Formula	Symmetry	Method	Result
Ag$_3$AsSe$_4$	I$\bar{4}$2m, No. 121	r2SCAN meta-GGA	calculated E$_g$ 0.00 eV
YI$_2$(101) surface	I4/mmm, No. 139	r2SCAN+rVV10	E$_{vac}$ − E$_F$ 3.89 eV
Ta$_4$CN$_3$	P$\bar{3}$m1, No. 164	DFT (PBEsol)	modulus of elasticity in shear 222 GPa; E-modulus 551 GPa
ScAl$_7$P$_8$	P$\bar{4}$m2, No. 115	r2SCANh	formation enthalpy -0.80 eV per atom